With RPBE, we obtain for P replacing Si at the Σ3 (112)[11̄0] symmetrical tilt grain boundary in C1 CoSi₂ (Γ = 1/1.04 atoms/nm²) (remark: not checked against measurements) a minimum segregation energy over all sites, relative to a substitutional site in bulk CoSi₂ (negative if bound) of -0.03 eV.